Calculated properties

With GGA-PBEsol, we obtain for a (101̄0) slab of CrGeTe₂ (≈11-Å-thick layer with the outermost Te substituted by S, indices in the ordered crystal's lattice basis) a N(E) within ~0.2 eV of E_F of 0.362 states/eV per atom, a spin polarization near E_F of 98.84 % and a maximum local spin moment of 3.491 μ_B.